Task: estimate the SG4 result for the (100) surface plane of CaCu2O3 (Pmmn) (8.1 Å film).
Answer: ionization energy 4.04 eV

Task: estimate the PBEsol result for the point defect B_{Si} (site 3 of 4) in silica (P2_1/c) (1 in 16).
Answer: substitution energy 4.24 eV

Q: What does mBEEF give for the (110) surface of FrK2As (Fm-3m) (8.8 Å film) (remark: doubtful: the gap is so narrow that the bands may be crossed or inverted)?
A: The calculated electronic band gap is 0.07 eV.

Q: What does PBEsol give for Te substituting for Se in Pd3Se4 (I41/amd) (1 in 16)?
A: The substitution energy is 0.07 eV.

Task: estimate the PBEsol result for P substituting for C in gamma-MoC (P-6m2) (1 in 18).
Answer: density of states within about 0.4 eV of the Fermi energy 0.224 states/eV per atom

Task: estimate the r2SCAN result for a neutral Ge vacancy (site 2 of 8) in Sn7SiGe8 (P1) (32-atom cell).
Answer: calculated gap between the highest occupied and lowest unoccupied levels 0.000 eV

Q: What does rVV10 give for a freestanding sheet of Te4V (P4/nbm) (1 layer) (remark: doubtful)?
A: The spin polarisation in the vicinity of the Fermi level is 14.87 %.

Task: estimate the PBEsol result for the (101) surface of La4YGa5 (P4/mmm) (10.8 Å film).
Answer: surface energy σ 1.24 J/m²

Task: estimate the r2SCAN result for O3SnTl2 (Pnma).
Answer: length of lattice vector a 10.27 Å, b 3.247 Å and c-axis length 12.61 Å

Task: estimate the r2SCAN result for the (001) surface plane of PdSc (Cmcm) (8.9 Å film).
Answer: density of states within about 0.2 eV of the Fermi energy 0.874 states/eV per atom

Task: estimate the r²SCAN+SOC result for Cd5SSeTe3 (Cm) (remark: doubtful: it includes the strain energy of another functional's geometry).
Answer: enthalpy of formation -0.63 eV/atom

Q: What does GAM give for the (001) surface of MgIn4Ga4 (I4/mmm) (9.4 Å film)?
A: The WF is 3.82 eV.

Q: What does HSE03 give for Al3Ni2Pd (P4/mmm)?
A: The density of states within about 0.2 eV of the Fermi energy is 0.303 states/eV per atom.

Task: estimate the mBEEF result for a neutral Mg interstitial in MgGeNb2O8 (Cm) (36-atom cell, from the pure elements) (remark: doubtful: it includes the strain energy of another functional's geometry).
Answer: defect formation enthalpy ΔH_f 0.08 eV

Task: estimate the N12 result for HfNiBi (Pmma) (remark: doubtful: the average over energy may be far from the value at the Fermi level itself, and can even change the other way).
Answer: density of states within about 0.4 eV of the Fermi energy 0.609 states/eV per atom

Q: What does r2SCAN give for Fe4NbTi (F-43m) (remark: doubtful)?
A: The length of lattice vector a is 6.856 Å.